Calculated properties

MgB2C2 (Pnnm) | r²SCAN | κ_lat along the a axis at 300 K from the phonon Boltzmann equation in r2SCAN 52.48 W/m·K | b-axis lattice thermal conductivity at 300 K from the Boltzmann transport equation with r2SCAN 12.34 W/m·K | phonon thermal conductivity along the c axis at 300 K from r2SCAN Boltzmann transport calculations 82.01 W/m·K | r2SCAN BTE mean free path Λ_50 at 50% thermal conductivity accumulation at 300 K 21.6 nm | average lattice thermal conductivity κ_L at 300 K without isotope scattering (Boltzmann transport equation, r2SCAN) 56.29 W/m·K | proportion of heat-carrying phonon scattering due to four-phonon interactions in an r2SCAN BTE calculation at 300 K 4.3 %
Zn4Sn2O10 (Imm2) | r²SCAN | κ_lat along the a axis at 300 K from the phonon Boltzmann equation in r2SCAN 1.99 W/m·K | b-axis lattice thermal conductivity at 300 K from the Boltzmann transport equation with r2SCAN 2.27 W/m·K | phonon thermal conductivity along the c axis at 300 K from r2SCAN Boltzmann transport calculations 2.69 W/m·K | r2SCAN BTE mean free path Λ_50 at 50% thermal conductivity accumulation at 300 K 22.3 nm | average lattice thermal conductivity κ_L at 300 K without isotope scattering (Boltzmann transport equation, r2SCAN) 2.33 W/m·K | proportion of heat-carrying phonon scattering due to four-phonon interactions in an r2SCAN BTE calculation at 300 K 20.4 %